Simulation summary

With r²SCAN, we obtain for MgZr4O9 [C2/m] (at 300 K) a frequency below which phonons contribute 50% of κL of 90 1/cm and a frequency below which phonons contribute 90% of κL of 203 1/cm.